## O-for-N substitution in the TiN(001)/a-ZrO2/TiN(001) stack (excess O: 5.2 nm⁻²), electrode plane in contact with the oxide, interface 1, first shell of 5 Ti, defect coverage 8.6×10¹³ cm⁻²
DFT (PBEsol) results
remark: one site in one model
Bader charge of the O atom: -1.28 e

## O interstitial in a Ti3AlC(001)/amorphous HfO2/Ti3AlC(001) stack, within the electrode, d = 4.0 Å from interface 1, 7.2×10¹³ cm^-2
DFT (PBEsol) results
remark: one site in one model
Bader charge of the O atom: -1.60 e

## AlAs, oxygen at the arsenic position
r2SCAN meta-GGA results
remark: this charge state isn't settled
Bader charge of the O atom (defect charge +1): -1.77 e
Bader charge of the O atom (defect charge -1): -1.82 e

## O on N's site in a stack of amorphous HfO2 between TiN(001) electrodes with 5.2 more O per nm², in the electrode's outer plane at interface 1, at a site bonded to 1 Hf + 5 Ti, 8.6×10¹³ per cm²
HSE06 hybrid DFT results
remark: one site in one model
Bader charge of the O atom: -1.42 e

## interstitial O in an W(110)-electroded amorphous Al2O3 stack with an areal O excess of 6.2 nm⁻², within the electrode, d = 3.3 Å from interface 1, 8.8×10¹³ cm^-2
DFT (PBEsol) results
remark: one site in one model
Bader charge of the O atom: -1.28 e

## O interstitial in a W(110)/monoclinic HfO2(010)/W(110) stack, within the electrode, d = 2.5 Å from interface 1, 9.4×10¹³ cm^-2
HSE06 hybrid DFT results
remark: one site in one model
Bader charge of the O atom: -1.35 e

## O interstitial in a Mo(110)/monoclinic HfO2(010)/Mo(110) stack, within the electrode, d = 3.4 Å from interface 1, 9.4×10¹³ cm^-2
HSE06 hybrid DFT results
remark: one site in one model
Bader charge of the O atom: -1.30 e

## O_N in an amorphous-Ta2O5 stack with TiN(001) electrodes on both sides, within the electrode, d = 4.2 Å from interface 1, site with 6 Ti bonds, 8.6×10¹³ cm^-2
HSE06 hybrid DFT results
remark: one site in one model
Bader charge of the O atom: -1.49 e